Calculated properties

r²SCAN gives Pd₂MoSi₃ (Pmc2₁, No. 26) an interband ε2 (3 eV) of 16 and an interband ε2 (5 eV) of 14.
r²SCAN predicts that Sn₂Ba (P-3m1, No. 164) has an interband ε2 (0.5 eV) of 16, an interband ε2 (0.75 eV) of 13, an interband ε2 (1 eV) of 11, an interband ε2 (1.25 eV) of 10, an interband ε2 (1.5 eV) of 16 and an interband ε2 (2 eV) of 19.
r²SCAN+rVV10 predicts that BaMgAgBi2 (I-4m2) has an interband ε2 (3 eV) of 14 and an interband ε2 (5 eV) of 6.8.
r²SCAN predicts that ZrSc₂S (R3m, No. 160) has an interband ε2 (3 eV) of 10 and an interband ε2 (5 eV) of 6.6.